Al₄AgCuIr₂ (C222, No. 21) by HSE06 -> volume per atom 14 A^3/atom
sodium indate (R3m, No. 160) by PBEsol -> heat of formation -1.7 eV/atom